Task: estimate the DFT-r2SCAN result for a neutral W-on-Nb antisite in Nb2W3Mo2 (space group R-3m) (28-atom cell).
Answer: average nearest-neighbor outward relaxation at the defect site -0.012 angstrom and maximum host-atom displacement 0.021 angstrom

Task: estimate the r2SCAN+rVV10 result for a neutral Se monovacancy (V(Se)) (next to 3 Mo) in ordered W0.25Mo0.75SeTe (space group Pmm2) (24-atom cell).
Answer: average nearest-neighbor outward relaxation at the defect site -0.047 angstrom and maximum host-atom displacement 0.128 angstrom